Computed values

| Crystal | Space group | Method | Remark | Result |
|---|---|---|---|---|
| triclinic TmWO$_{4}$Br | P$\bar{1}$ | r2SCAN meta-GGA | - | energy separation ΔE to the next valence band 0.51 eV |
| rhombohedral Sr$_{3}$YCoO$_{6}$ | R$\bar{3}$c | HSE06 hybrid DFT | - | computed band gap 4.33 eV |
| hexagonal Y$_{6}$RhBi$_{2}$ | P$\bar{6}$2m | r2SCAN+rVV10 | - | Rh atomic magnetic moment μ(Rh) 0.16 Bohr magnetons; Bi atomic magnetic moment μ(Bi) -0.03 Bohr magnetons |
| Pt5Au | P4/mmm | r2SCAN meta-GGA | - | electron occupation of the 5d subshell per platinum atom 9.0; centroid of the occupied Pt 5d PDOS (E$_{F}$ = 0) -3.26 eV; electron occupation of the 5d subshell per gold atom 9.7; centroid of the occupied Au 5d PDOS (E$_{F}$ = 0) -4.26 eV |
| triclinic C$_{16}$H$_{12}$CoN$_{8}$ | P$\bar{1}$ | r2SCAN+rVV10 | - | elastic stiffness C11 28.1 GPa; elastic stiffness C12 29.2 GPa; elastic stiffness C13 18.7 GPa; elastic stiffness C22 54.9 GPa; elastic stiffness C23 24.3 GPa; elastic stiffness C33 24.9 GPa |
| rhombohedral V$_{4}$Cr$_{2}$Ga | R$\bar{3}$m | r2SCAN meta-GGA | - | real part of the dielectric constant at a wavelength of 633 nm 11; imaginary part of the dielectric function at 633 nm 26 |
| orthorhombic La$_{3}$Ir$_{4}$Si$_{4}$ | Immm | r2SCAN meta-GGA | - | worst-axis resistivity scaling figure of merit ρ$_{0}$ × λ 52.5 ×10⁻¹⁶ Ω m² |
| hexagonal La$_{2}$PdP$_{2}$ | P6$_{3}$/mmc | r2SCAN meta-GGA | metallic, and in good metals electrons carry most of the heat | bulk modulus divided by modulus of rigidity 2.12; v$_{l}$ 4.96 km s⁻¹; S-wave velocity V$_{S}$ 2.67 km s⁻¹; average sound velocity 2.98 km s⁻¹; Θ$_{D}$ 308 K; minimum lattice thermal conductivity κ$_{min}$ 0.69 W/m·K |
| tetragonal Mg$_{2}$IrIn | I$\bar{4}$m2 | r2SCAN meta-GGA | - | interband contribution to ε$_{2}$ at 3 eV 17; interband contribution to ε$_{2}$ at 5 eV 7.8 |
| tetragonal KNaHgTe$_{2}$ | I$\bar{4}$m2 | r2SCAN+rVV10 shifted to the HSE06 gap | - | static refractive index n(0) 2.83; ion-clamped dielectric constant 7.99; index of refraction at 589 nm 3.44; zero-frequency electronic birefringence Δn(0) 0.413; optical anisotropy Δn (589 nm) 0.290; direct-transition absorption onset at α = 1 × 10⁴ cm⁻¹ 0.93 eV |
| Ti2GaAl5 | Pbam | r2SCAN meta-GGA | - | bulk modulus 116 GPa |
| tetragonal Ta$_{2}$VPtN | P4/mmm | r2SCAN meta-GGA | - | DOS at E$_{F}$ 0.52 per eV per atom |